spinel MgV2O4 in Fd-3m by PBEsol+DMFT (remark: not the ground state) -> largest long-lived d-shell local moment in the paramagnetic state 1.923 Bohr magnetons, highest instantaneous on-site magnetic moment of the d electrons 2.139 Bohr magnetons
In2AlAs2Sb in Cm by r²SCAN -> a-axis length 22.38 Å, b lattice parameter 4.335 Å, length of lattice vector c 7.504 Å, angle β between the conventional lattice vectors a and c 109.5 degrees
cubic Cr4AgZnS8 in F-43m, vanadium incorporated on the Cr sublattice, 25% V by HISS -> net spin magnetisation per cell 10 Bohr magnetons, highest spin moment of any atom 2.944 Bohr magnetons
monoclinic Sr6S5Se in C2/m, (010)-oriented surface, 19.1 Å film by HSE -> theoretical bandgap energy 3.03 eV
tetragonal Mo5Si3 in I4/mcm, Sb substituting for Si (next to 8 Mo and 2 Si), 1 in 18 by r²SCAN -> density of electronic states g(E) within roughly 0.4 eV on either side of the Fermi level 0.628 states/eV per atom
monoclinic CoTeI in P21/m, 2D slab, 1 layer by HSE -> theoretical bandgap energy 1.46 eV
GaB4P5 in R3m, neutral Ga interstitial, 40-atom cell by DFT-LDA (remark: doubtful: the average over energy may be far from the value at the Fermi level itself, and can even change the other way) -> density of electronic states g(E) within roughly 0.4 eV on either side of the Fermi level 0.081 states/eV per atom
monoclinic Sc2Co2Si in C2/c, (010)-oriented surface, 10.0 Å film by r2SCAN+rVV10 -> E_vac − E_F 3.79 eV
hexagonal V2FePt6 in P-62m, (10-10)-oriented surface, 19.1 Å film by GGA-PBEsol (remark: not the ground state; doubtful: the cells may be in different spin or electronic states, so their differences needn't come from the stated change) -> E_vac − E_F 5.19 eV
CSi3 in Cmme by GFN1-xTB (tight binding) -> density of electronic states g(E) within roughly 0.4 eV on either side of the Fermi level 0.291 states/eV per atom
triclinic In3Ga3P4Sb2 in P1, neutral V_Ga defect (next to 1 In, 1 P and 2 Sb), 36-atom cell, from the pure elements by MACE-MPA-0 (machine-learned potential) -> defect formation enthalpy ΔH_f 0.99 eV
orthorhombic PtAg in Pmmn, (010)-oriented surface, 4.7 Å film by GGA-PBEsol -> average nearest-neighbor distance 2.710 Å, height difference between the highest and lowest nuclei in the film 2.545 Å, shortest nearest-neighbor distance 2.645 Å
tetragonal Ta5W4Al in P4/mmm, (110)-oriented surface, 6.9 Å film by HSE12s -> E_vac − E_F 5.00 eV
tetragonal Mg2AgAlSe4 in I-42m, (100)-oriented surface, 11.9 Å film by HSEsol -> theoretical minimum direct band gap 2.130 eV
RbIrTe2 in R-3m, (11-20) surface, 10.3 Å film by r²SCAN -> surface formation energy 0.56 J m-2
monoclinic Ba2GeAs2 in P21/c by HSE -> theoretical max. energy gap near E_F 0.913 eV, theoretical electronic gap between occupied and empty levels 0.913 eV
tetragonal MoRhPt in I4mm, (110)-oriented surface, 5.8 Å film by GGA-PBEsol -> density of electronic states g(E) within roughly 0.2 eV on either side of the Fermi level 1.209 states/eV per atom
monoclinic Ga2Al4P5As in Cm, Pb_Al defect (site 3 of 4), 1 in 12 by PET-MAD-S 1.6 (machine-learned potential) -> substitution energy 2.25 eV
orthorhombic Fe2Co2PtNi3 in Pmm2, neutral V_Co defect (next to 2 Co, 4 Fe, 4 Ni and 2 Pt), 32-atom cell, from the pure elements by r2SCAN+rVV10 -> defect formation enthalpy ΔH_f 1.85 eV
SrPtNiGa2 in P4/nmm, neutral Ni-on-Ga antisite (4-fold site), 30-atom cell, from the pure elements by GGA-PBEsol -> defect formation enthalpy ΔH_f 1.35 eV
rhombohedral VHf2TaC4 in R-3m, Ti_Hf defect, 1 in 8 by r²SCAN -> density of electronic states g(E) within roughly 0.4 eV on either side of the Fermi level 0.322 states/eV per atom
monoclinic Fe5Pt4Pd in P2/m, (110)-oriented surface, 9.2 Å film by GGA-PBEsol -> density of electronic states g(E) within roughly 0.2 eV on either side of the Fermi level 0.950 states/eV per atom, spin polarisation of the electronic states near the Fermi level -49.56 %, highest spin moment of any atom 3.131 Bohr magnetons
orthorhombic Na5InO4 in Pmmn, (010)-oriented surface, 15.2 Å film by HSE -> average nearest-neighbor distance 2.163 Å, height difference between the highest and lowest nuclei in the film 14.64 Å, shortest nearest-neighbor distance 2.032 Å
monoclinic Ta4NbMo2C7 in Cm, Cr_Mo defect (site 1 of 2), 1 in 6 by r2SCAN+rVV10 -> substitution energy -0.12 eV